r²SCAN predicts that As2 Co2 Ti1 V1 [P-4m2] has an energy of formation of -0.61 eV per atom. an estimate of Eu²⁺'s light (r2SCAN+U ΔSCF and a learned potential's force constants) predicts that K1 Na1 S1 [Pnma] has an estimated Stokes shift of Eu²⁺ of 0.20 eV and an estimated width of Eu²⁺'s emission band at 300 K of 176 meV. r2SCAN+U, scaled to measurement predicts that Cd1 I2 O6 [Aea2] has an energy of Mn²⁺'s emission from r2SCAN+U of 1.99 eV. r²SCAN gives LuIrGa [Pnma] a density of 13.35 g/cm³, an energy above competing phases of -23 meV/atom, a cohesive energy of 5.72 eV/atom and a states at Fermi level of 0.48 per eV per atom. r2SCAN+rVV10, against HSE06's band edges gives the hydrogen interstitial (H(i)) in Hf1 I6 In2 [P21/c] a defect's donor level, below the conduction-band bottom of 1.33 eV, an interstitial hydrogen's acceptor level above the valence-band top of 0.89 eV and a defect's deepest level, from the nearer band edge of 0.89 eV. r²SCAN gives N1 Sn3 Th1 [P4/nmm] (non-spin-polarized) an energy of formation of -0.70 eV per atom. r²SCAN predicts that face-centered cubic Pt (non-spin-polarized) has an energy of formation of 0.00 eV per atom. r²SCAN gives SnSi4O(AsO4)6 [R-3c] a net moment of 0.00 μB per atom. r²SCAN predicts that Ag1 Na1 O4 Sc2 [P63/mmc] has an energy of formation of -2.81 eV per atom. r2SCAN+rVV10 predicts that the (0001) face of N4 Si2 Zr1 [P-3m1] has an ionization potential of 6.66 eV. r²SCAN predicts that interstitial O in Ba7V4O17 [R-3m] has a binding energy of one added O atom of 1.12 eV, a volume that one added O atom takes up of 10.5 Å³ and a change of the cell's net moment with one O atom added of 0.00 μB. r²SCAN gives Ba3 Na1 Nd8 O20 Pd4 [I4] (remark: 4f moments left out; the magnetic order is undecided) a net moment of 0.03 μB per atom.